According to r2SCAN+rVV10, the reaction O-H* + Sn(OMe)4 → O-Sn(OMe)3* + MeOH (first ligand exchange) on α-cristobalite SiO2(101) with 4.9 single silanols per nm² (1.63 nm² cell) has a d(Sn–O) of the new bond in the product of 1.97 Å.